According to r2SCAN meta-GGA, NiRuCuGe (F-43m, no. 216) has a position of the reflectivity dip of 460 nm and a reflectance at the local minimum of the reflection spectrum of 42 %.

According to r2SCAN meta-GGA, URuB4 (Cmmm, no. 65) has an elastic stiffness constant C11 of 539 GPa, an elastic stiffness constant C12 of 84.4 GPa, an elastic stiffness constant C13 of 114 GPa, an elastic stiffness constant C22 of 523 GPa, an elastic stiffness constant C23 of 138 GPa and an elastic stiffness constant C33 of 407 GPa.